## SmAlO3 (space group Pnma)
HSE06 results
formation energy per atom: -3.4 eV per atom
measured: formation enthalpy = -1790 kJ/mol (perovskite, 298 K)

## KMn2F6 (space group Cm)
r2SCAN+U results
formation energy per atom: -2.9 eV per atom